First-principles data

DFT (r2SCAN) gives BaSc$_2$O$_4$ [C2/c] a magnetic moment of 0.00 μB per atom.